First-principles data

Calculations on an Al3NPAs(11-20) slab in P3m1 (thickness t = 7.3 Å) with LAK yield an ionization energy of 5.5 eV.
Calculations on a columbite TiO2(001) slab (thickness t = 7.3 Å) with DFT (LDA) (remark: doubtful: it includes the strain energy of another functional's geometry) yield a surface energy of 1.6 J/m². As measured, TiO2 (rutile, P42/mnm) has a mean surface energy of 2.2 J/m² (calorimetry).